LAK with a full core hole on r²SCAN geometries predicts that an O atom (of a hydroxyl; neighbours Zn at 2.20 Å (which has 4 O), In at 2.21 Å (5 O), In at 2.26 Å (5 O); H at 0.975 Å; 0.97 Å from the defect) at interstitial H (charge +1; as a hydroxyl; nearest metals Zn at 2.6 Å, In at 2.6 Å, In at 2.7 Å, Zn at 2.9 Å and Zn at 3.1 Å) in reduced-density amorphous InGaZnO4 (ρ = 5.24 g cm⁻³) (remark: such values missed their lab check; a learned potential made the glass) has a shift of the onset of the O K-edge absorption (relative to the same atom without the defect) of 2.23 eV and a shift of the centroid of the O K-edge absorption (relative to the same atom without the defect) of 0.76 eV.

CCSD(T)//ωB97X-D3(BJ) predicts that the gas-phase bond fission of IrF(NH2) yielding Ir(NH2) + F (remark: not checked against measurements; a ground state's spin is unsure) has a bond dissociation energy at 0 K of 4.75 eV.

ωB97X-D3(BJ) predicts that the gas-phase protolysis MoOF4 + HN(CH3)2 → MoO(N(CH3)2)F3 + HF has an activation entropy at 298 K and 1 bar (from separated reactants, singlet path) of -164.9 J/(mol K) and a zero-point contribution to the activation enthalpy (from separated reactants, singlet path) of -2.7 kJ/mol.

r²SCAN + Boltzmann transport with a constant mean free path gives LiAu3 (#221) (r2SCAN-relaxed structure) (remark: this method missed its lab check; the mean Hall coefficient's sign depends on the scattering that is assumed; the bands' parts of the mean Hall coefficient nearly cancel, so unequal scattering could change even its sign) an ordinary weak-field Hall coefficient at 295 K (negative if electron-like) of -0.478 ×10⁻¹⁰ m³/C.

r2SCAN meta-GGA predicts that LuPtAl (#62) (c > a > b) has a lattice constant a of 6.724 Å, a lattice constant b of 4.354 Å and a lattice constant c of 7.667 Å.

DFT (PBEsol) predicts that the band of the bend of GeH bonded to three Ge (the lower in wavenumber of 2 such; one mode per cell) at the reacting site after the step GeH3* → GeH* + H2(g) (at two bonded surface atoms (Ge-GeH3 and Ge-H)) on otherwise H-covered Ge(110) (1.4 nm² cell) (remark: not checked against measurements; the product may have lower forms) has an infrared intensity (per cell, field normal to the surface) of 1.7 km/mol.

ωB97M-V//ωB97X-D3(BJ) predicts that the gas-phase protolysis SiH2Cl2 + HI → SiHCl2I + H2 has a reaction enthalpy at 298 K of -60.9 kJ/mol, a Gibbs energy of reaction at 100 °C and 1 bar of -53.5 kJ/mol, a Gibbs energy of reaction at 200 °C and 1 bar of -51.8 kJ/mol, a Gibbs energy of reaction at 300 °C and 1 bar of -50.3 kJ/mol and a Gibbs energy of reaction at 400 °C and 1 bar of -49.0 kJ/mol.

one-shot HSE06 on r²SCAN+rVV10 orbitals and geometries predicts that a free-standing HfO2 slab (parent phase: monoclinic P21/c, orientation: (001), cation layers: 6) (NH-for-O exchange at a coverage of 1 per 26 Å² on each surface) (remark: not checked against measurements; sensitive to the arrangement of H; the k-mesh can miss a band edge) has an ionisation energy (mean of both faces) of 6.18 eV, an electron affinity (mean of both faces) of 1.86 eV and a calculated band gap (counting any surface states) of 4.32 eV.